Computed values

According to DFT (r2SCAN), interstitial B at the Σ3 (112)[1-10] symmetric tilt grain boundary in fluorite CoSi2 (solute at its minimum-energy site, area per solute 1.04 nm²) has a Bader charge of the B solute of -1.41 e.